First-principles data

LAK on r2SCAN geometries run on heavily lanthanum-doped ZnO (P63mc, 6.25% of the zinc replaced, 2.6×10²¹ dopant atoms/cm³), periodic array of neutral dopants, at the undoped r2SCAN lattice, no spin-orbit coupling (remark: the same calculation in HSE06 missed its lab check; the Fermi level is uncertain) finished: Fermi level position above the VBM = 3.159 eV, increase in the optical gap ΔEg,opt = 1.923 eV
r2SCAN+rVV10//rev-vdW-DF2 run on C2H2(ads) on Zn-precovered Ir(111) with an Zn areal density of 15.5 × 10^14 cm⁻², 1.03 nm² cell (remark: the same calculation in rev-vdW-DF2 missed its lab check on clean surfaces) finished: adsorption energy (negative values indicate binding) = -1.09 eV, change in adsorbate binding energy from the clean surface (positive = weakened, negative = strengthened) = 2.29 eV
r2SCAN + T-matrix and Boltzmann transport run on alpha-Al2O3 [R-3c], Ru on Al's site, charge -1, no free-carrier scattering, 1e20 defects/cm³ (remark: this method missed its lab check on dopants that give free carriers; the defect's scattering is probably a little low) finished: average rate of phonon scattering by defects at 2 THz = 1.1 ns⁻¹, average rate of phonon scattering by defects at 3 THz = 6.8 ns⁻¹, average rate of phonon scattering by defects at 4 THz = 30 ns⁻¹, average rate of phonon scattering by defects at 6 THz = 210 ns⁻¹, average rate of phonon scattering by defects at 8 THz = 150 ns⁻¹, average rate of phonon scattering by defects at 12 THz = 130 ns⁻¹
r2SCAN run on non-crystalline InGaZnO4, In atom (neighbours O at 2.13, 2.24, 2.27, 2.28 and 2.43 Å; nearest metal Ga at 2.98 Å; 2.12 Å from the defect) with the most spin in its sphere at an O vacancy (charge +1; the missing O was bonded to 1 In, 1 Ga and 1 Zn; nearest metals Ga at 1.8 Å, In at 2.1 Å, Zn at 2.7 Å, Zn at 3.0 Å and Ga at 3.4 Å) (remark: a learned potential made the glass; this form is never the stable one in HSE06) finished: site-projected s spin magnetisation (PAW sphere) = 0.082 electrons, p component of the local spin magnetization in the PAW sphere = 0.058 electrons, spin-up minus spin-down d occupation in the atom's PAW sphere = 0.010 electrons
PBE0-D3(BJ)//ωB97X-D3(BJ) run on the gas-phase dissociative electron attachment e⁻ + SeCl(OMe) → Se(OMe)⁻ + Cl (remark: not checked against measurements) finished: thermodynamic energy threshold E_thr at 0 K = 0.92 eV
PBEsol (partly with r2SCAN force constants) + T-matrix and Boltzmann transport run on diamond (carbon), Mn substitutional, charge state +1, 2 unpaired electrons, free-carrier scattering neglected (remark: the same calculation in r2SCAN missed its lab check on dopants that give free carriers; leaves out scattering by the defect's spin or reorientation; rough, as it's largely extrapolated to long waves; from a small supercell, whose images affect the defect strongly) finished: phonon heat conductivity for 1 × 10²¹ defects per cubic centimeter at 300 K = 167 W m⁻¹ K⁻¹
r2SCAN+rVV10 run on polar orthorhombic (Pca21) ZrO2 with Sn on 3.12% of the cation sites, stress-free, one quasi-random Zr31SnO64 cell, uniform polarization reversal with oxygen crossing the cation planes, through Pbcm finished: average anion displacement relative to the cations = 0.703 Å, path-averaged Z* per anion = -2.03 e
HSE06 ΔSCF on r2SCAN+rVV10 geometries run on non-crystalline SiO2 carrying 4.1 Si-CH3 terminations per nm² of surface, surface Si atom (bonded to 4 O; 2.2 Å below the adsorbate-free surface's top heavy atom) beside reacted RuO4 (turned into CH3O4Ru (with CH3 from the slab, on Si)), coverage 0.69 per nm² (remark: its lab check passed, but had no case like this; one small patch, and a learned potential made the glass; other products may be lower) finished: Si 2p3/2 XPS peak position on a binding-energy scale zeroed at the adsorbate-free surface's vacuum level and calibrated with one measured line = 108.06 eV, Si 2p3/2 relative binding energy (substrate line set to zero) = -0.05 eV
PBEsol on HSE06 geometries run on Si-I, F_i-Pt_Si pair, charge 0, spin 1/2, about Cs symmetry, nucleus: Si with 4 Si at 2.34 to 2.37 Å, 4.02 Å from the atom with the most spin, mean of 2 alike (remark: not a gapped ground state in this method; sensitive to the k-mesh) finished: integrated spin magnetization in the atom's Voronoi volume = 0.019 electrons
RPA@r2SCAN on r2SCAN+rVV10 geometries run on non-polar orthorhombic (Pbcn) HfO2, clamped to the polar phase's (001) plane at -2% biaxial strain, in its own lowest orientation (remark: not checked against measurements) finished: total energy difference with respect to the Pca2_1 ferroelectric film = 28.5 meV per formula unit
r2SCAN+rVV10//rev-vdW-DF2 run on Ru(PF3)4* → Ru(PF3)3* + PF3* step on ruthenium/silicon-terminated CsCl-type RuSi(110) (remark: this method puts whole depositions too far uphill) finished: reaction energy with each species adsorbed separately = -1.66 eV
optB88-vdW//r2SCAN+rVV10 run on Mo (110), bare, MoCl5 adsorbed on a full inhibitor layer of trichloro(propyl)silane (bound by Si(nPr)Cl3 → SiC3H7* + 3 Cl*; 2.0 per nm²), 1.54 nm² cell (remark: not checked against measurements; the inhibitors move aside, over an unknown barrier) finished: molecular adsorption energy (negative if bound) = -1.85 eV
LAK on r2SCAN geometries run on amorphous In-Ga-Zn oxide (In:Ga:Zn = 2:1:2), O atom (bonded to 2 In, 1 Ga and 1 Zn; 2.68 Å from the defect) at an O vacancy holding one H (charge -1; as H on metal; the missing O was bonded to 2 In and 2 Zn; nearest metals Zn at 2.0 Å, In at 2.1 Å, In at 2.3 Å, Zn at 2.4 Å and Ga at 2.7 Å) (remark: such values missed their lab check; a learned potential made the glass; it may ionize in a larger cell; metals trap two of the electrons, and in HSE06 such forms are almost never as stable as charge +1) finished: ¹⁷O quadrupolar coupling constant C_Q = 3.29 MHz
r2SCAN run on amorphous oxide of In and Ga in the atomic ratio 1:1, O atom (bonded to 2 In and 1 Ga at 1.82 to 2.16 Å), defect-free, quenched sample 2 (remark: such values missed their lab check; a learned potential made the glass) finished: ¹⁷O quadrupolar coupling constant C_Q = 5.12 MHz, asymmetry parameter of the nuclear quadrupole interaction = 0.36
r2SCAN+rVV10 run on a free-standing (100) film of 4 cation layers cut from polar orthorhombic (Pca21) Hf0.5Zr0.5O2, polar axis c, Hf and Zr in alternate planes, bare (remark: not checked against measurements; it may have no barrier to the lower form; only metastable) finished: average bond length of 2-fold coordinated O at the positive polar surface = 2.02 Å, average net atomic charge (Bader) of oxygen with 2 cation neighbors at the polarization's positive face = -1.27 e, average bond length of 3-fold coordinated O at the positive polar surface = 2.12 Å, average net atomic charge (Bader) of oxygen with 3 cation neighbors at the polarization's positive face = -1.33 e
HSE06 run on beta-Si3N4, P_Si-C_N pair, charge -1, spin 1/2, on the N site with 3 Si at a mean 1.74 Å, about Cs symmetry, nucleus: Si with 4 N at 1.74 to 1.77 Å, 3.02 Å from the atom with the most spin (remark: this charge is never the stable one; the isotropic part lacks core polarization) finished: eigenvalue of A(²⁹Si) closest to zero = -28.5 MHz, ²⁹Si hyperfine parameter A2 (principal values ordered by magnitude) = -28.6 MHz, largest-magnitude principal component of A(²⁹Si) = -32.5 MHz